compound  space group  case  method  remark  result
tetragonal MgMnCu$_4$Cd$_2$  No. 123  -  r2SCAN  -  magnetic moment 0.00 μB/atom
tetragonal NaFeP  No. 129  -  PBEsol  -  formation energy -0.52 eV/atom
monoclinic Mg$_4$CdHgZn$_2$Se$_8$  No. 6  -  HSE12  -  calculated band gap 2.15 eV
triclinic Sr$_4$As$_2$ClBr  No. 1  -  MACE-MPA-0 (machine-learned potential)  -  shear modulus (Hill average) 15.98 GPa; Young's modulus (Hill average) 40.37 GPa; highest zone-centre vibration of the computed cell 181.2 cm⁻¹; energy relative to the P2/m order -0.175 meV/atom; Poisson's ratio (Hill average) 0.263; longitudinal speed of sound in a polycrystal 3.586 km/s
triclinic Mg$_2$V$_2$O$_7$ (magnesium pyrovanadate)  No. 2  ε = +1% along [010], all other strain components zero  HSE06  -  calculated band gap 4.59 eV
monoclinic ordered Sr$_{0.75}$Ca$_{0.25}$Ag$_2$  No. 5  -  BEEF-vdW  -  density of states within about 0.4 eV of the Fermi level 0.396 states/eV per atom
trigonal Na$_2$IrF$_6$ (sodium hexafluoroiridate(IV))  No. 162  P = 15 GPa  rev-vdW-DF2  -  density of states within about 0.2 eV of the Fermi level 0.764 states/eV per atom; spin polarisation near the Fermi level -96.49 %; largest spin moment on one atom 0.690 μB
monoclinic C$_6$N$_6$Se$_3$  No. 11  -  HSE06+D3(BJ)  -  calculated band gap 0.94 eV
In2Ga5As6Sb  R3m  -  r2SCAN  -  formation energy -0.37 eV/atom
tetragonal CoSn$_2$ (cobalt distannide)  No. 140  -  SCAN+rVV10  -  calculated band gap 0.00 eV
Mg3BN3  P4/mmm  -2% biaxial strain in the (001) plane  HSE12s  -  calculated smallest direct gap 1.839 eV; median energy of the optical transitions 9.473 eV
orthorhombic W$_2$C (tungsten semicarbide)  No. 62  -  r2SCAN  -  density of states within about 0.4 eV of the Fermi level 0.438 states/eV per atom
Al₂LuYO₆  P4/mmm, #123  -  r2SCAN  -  electron effective mass 0.47 m_e
V6SnSb  Pm-3  -  r2SCAN  -  formation energy -0.20 eV/atom
C10H8N2S  P-1  at 1.5 GPa  rVV10  -  calculated band gap 2.75 eV
tetragonal CoZrF$_6$ (cobalt hexafluorozirconate)  No. 87  -  TASK  -  magnetic moment 0.38 μB/atom
ScPtAu2  P4/mmm  -  SevenNet-0 (machine-learned potential)  without LO-TO splitting  highest zone-center phonon 172 cm-1
monoclinic HgZn$_3$SSe$_3$  No. 8  (001) in-plane biaxial strain of +1.2%  r2SCAN  -  calculated smallest direct gap 1.020 eV
orthorhombic ordered Mg$_{0.5}$Hg$_{0.5}$Te  No. 31  uniaxial strain ε = -0.75% along [010]  PBEsol  -  volume 33.8 Å³/atom
monoclinic Sn$_3$Te$_4$  No. 12  -  PBEsol  -  bulk modulus 40 GPa
triclinic C$_4$H$_4$GaI$_3$N$_2$  No. 2  -  rVV10  without LO-TO splitting  highest zone-center phonon 3109 cm-1
P4SeO7  P-1  at 8 GPa  rev-vdW-DF2  -  volume 12.2 Å³/atom
cubic CrMn$_2$Pd  No. 225  -  PBEsol+SOC  doubtful  magnetic moment 1.18 μB/atom
monoclinic ordered Sn$_{0.25}$Si$_{0.75}$O$_2$  No. 5  -  MACE-MPA-0+D3(BJ) (machine-learned potential)  -  lowest optical phonon at the zone centre (negative if imaginary) 74.30 cm⁻¹